When an O atom (bonded to 3 In; 2.50 Å from the defect) at an O vacancy (charge 0; the missing O was bonded to 3 In and 1 Ga; nearest metals In at 1.7 Å, In at 2.2 Å, Ga at 2.2 Å, In at 2.3 Å and Ga at 3.5 Å) in InGaZnO$_4$ (amorphous) is calculated with LAK on r2SCAN geometries (remark: such values missed their lab check; a learned potential made the glass; it may ionize in a larger cell), the C_Q(¹⁷O) is 5.54 MHz.